Calculated properties

compound & space group & system & theory & remark & result \\
\hline
beta-Si3N4 & P63/m & P on Si's site next to a vacancy of Si & HSE06 hybrid DFT & P_Si–v_Si(-5) may not be converged; P_Si–v_Si can rearrange into a lower defect & trap level E_t − E_v (5-/3-) 5.70 eV; trap depth E_c − E_t (5-/3-) 0.08 eV \\
Ba3Lu2O6 & I4/mmm & (103) surface, ending in Ba over 2 O & r2SCAN meta-GGA & - & calculated band gap energy at the crystal face 2.57 eV \\